DFT results

MoVS2Te2 (space group P3m1), neutral Mo-on-V antisite, 24-atom cell, from the pure elements by SevenNet-0 (machine-learned potential) (remark: doubtful: it includes the strain energy of another functional's geometry) -> defect formation energy 0.23 eV
CoRuGeSi (space group P4mm), (110) surface, 8.8 Å film by rev-vdW-DF2 -> calculated energy band gap 0.00 eV
rutile VO2 (space group P42/mnm) by DFT (LDA) -> DOS near EF (about ±0.2 eV) 0.776 states/eV per atom
NaLiNb4O10 (space group C2/m) by BLYP (remark: doubtful: it includes the strain energy of another functional's geometry) -> E_mix (ref. NaNb₂O₅ and LiNb₂O₅, both Cmmm) 0.113 meV atom⁻¹
zinc-blende CdSe, neutral interstitial Se (Seᵢ), 32 atoms/cell by DFT-PBEsol -> calculated widest gap in the density of states around EF 0.253 eV, calculated HOMO-LUMO energy gap ΔEHL 0.253 eV; vs observed: undoped CdSe (zincblende, F-43m): band gap 1.7 eV (300 K)
CuPt-ordered InGaSb2 (space group R3m), Zn substituting for Ga, 1 in 7 by DFT-PBE (remark: doubtful: it includes the strain energy of another functional's geometry) -> ΔE_sub 0.40 eV
wurtzite AlP by BLYP (remark: doubtful: it includes the strain energy of another functional's geometry) -> ΔHf -0.86 eV per atom; vs observed: AlP (cubic, F-43m): formation enthalpy -164.4 kJ/mol (298 K)
Ba2SeSO6 (space group Pm) by DFT-PBEsol -> atomic volume 16.5 Å3/atom